formula; symmetry; system; method; remark; result
MnPdO4; C2/m; -; r2SCAN+rVV10; "not the ground state; doubtful"; CBM effective mass 0.95 m_e
MgPbSSe(11-20); P-6m2; t_film = 8.0 Å; LDA; doubtful: it includes the strain energy of another functional's geometry; γ_surf 0.56 J/m²
Cu6SnO8; Fm-3m; -; r2SCAN; -; unit cell dimension a 9.128 Å
BaCa2Au2; Cmc21; -; HSE03+SOC; doubtful; density of states N(E) averaged over approximately E_F ± 0.2 eV 0.603 states/eV per atom
LaY5As6; C2/m; -; r2SCAN; -; mean atomic volume 25.6 Å^3/atom
Pb6S5Te; C2/m; -; sX-LDA; -; calculated direct band gap 0.555 eV
CoAl5; P-3m1; -; MACE-MPA-0 (machine-learned potential); -; "polycrystalline shear modulus in the Voigt-Reuss-Hill approximation 34.17 GPa; E_VRH 91.10 GPa; C11 135.9 GPa; C12 72.76 GPa; C13 62.23 GPa; C33 153.1 GPa"
YNiGa2(001); Cmcm; t_film = 9.9 Å; SOGGA; -; density of states N(E) averaged over approximately E_F ± 0.2 eV 0.761 states/eV per atom
Hf5S6Se4; C2/m; isolated sheet, 2 monolayers; rVV10; -; cleavage energy E_cl 0.41 J/m²
AlB2P3; P3m1; Ge substituting for P (site 4 of 6), 1 in 18; PBEsol; -; substitution energy 1.62 eV
hexagonal Co3N; -; C atom occupying a N lattice site, site fraction 1/6; PBEsol+DMFT; -; "max. long-lived d moment (PM state) 0.505 Bohr magnetons; largest unscreened (instantaneous) d-shell local moment 1.552 Bohr magnetons"
La3CoAl3Sn2(10-10); P-62m; t_film = 6.4 Å; HSE06; -; work function φ 3.57 eV
BaCu2Se2; P-3m1; (11-20) surface, 4.2 Å film; r2SCAN; -; γ_surf 0.27 J/m²
CuAl7; P4/mmm; neutral vacancy on the Al sublattice (site 1 of 4), calculated in a cell of 32 atoms; LDA; -; density of states N(E) averaged over approximately E_F ± 0.4 eV 0.378 states/eV per atom
CoRuP2; P21/m; -; r2SCAN; -; density of states N(E) averaged over approximately E_F ± 0.4 eV 0.397 states/eV per atom
La5Cu2Bi; I4/mcm; Y atom occupying a La lattice site (12-fold site), site fraction 1/20; LDA; doubtful: it includes the strain energy of another functional's geometry; substitution energy -0.12 eV
NbIr8; I4/mmm; (100) surface, 8.2 Å film; PBEsol; -; density of states N(E) averaged over approximately E_F ± 0.2 eV 1.204 states/eV per atom
SrTl2O2; R-3m; isolated sheet, 3 monolayers; HISS; -; calculated direct band gap 2.910 eV
MoGaO4(110); I41md; t_film = 9.2 Å; HSE06; -; ionisation energy 5.78 eV
RbKAuAs; Ama2; Cd atom occupying an Au lattice site, site fraction 1/8; r2SCAN; -; "unit cell dimension a 6.273 Å; cell parameter along the b axis 7.844 Å; cell parameter along the c axis 10.23 Å; average of the 2 shortest interatomic distances from the doping site 2.576 Å; ΔV_atom/V_atom 0.435 %"
V5Cu(010); Cmmm; t_film = 18.0 Å; LDA; -; calculated energy band gap 0.00 eV
CaLaPtSi; Pm; -; HSE06; -; calculated energy band gap 0.00 eV
Ge2Sb4STe7; Pm; neutral Ge interstitial, 28-atom cell, from the pure elements; LDA; doubtful: it includes the strain energy of another functional's geometry; formation energy 1.04 eV
L10 PtMn; -; vanadium atom occupying a Pt lattice site, site fraction 1/16; PBEsol; -; substitution energy 1.21 eV
MgCd2Sn2Se5(11-20); R3m; t_film = 6.1 Å; HSE06; doubtful; calculated energy band gap 0.24 eV
LaRhNiSnSb(100); P4/nmm; t_film = 8.8 Å; HSE06; -; work function φ 4.01 eV
Ta10IrPd; P-1; -; rVV10; -; density of states N(E) averaged over approximately E_F ± 0.4 eV 0.684 states/eV per atom
AgCu(001); P4/nmm; t_film = 14.0 Å; HSE06; doubtful: it includes the strain energy of another functional's geometry; γ_surf 0.85 J/m²
La2Pt4PdGa3; C222; Zn atom occupying a Ga lattice site (8-fold site), site fraction 1/9; HSE06; doubtful: it includes the strain energy of another functional's geometry; substitution energy 0.22 eV
URuB4(010); Cmmm; t_film = 14.0 Å; r2SCAN+SOC; -; calculated energy band gap 0.00 eV
LaAg2Al2; I4/mmm; (100) surface, 9.0 Å film; r2SCAN+D4; -; density of states N(E) averaged over approximately E_F ± 0.2 eV 0.666 states/eV per atom
Hf6ZrNbN8; P3m1; C substituting for N (site 7 of 8), 12.5% C; OFR2; -; density of states N(E) averaged over approximately E_F ± 0.4 eV 0.257 states/eV per atom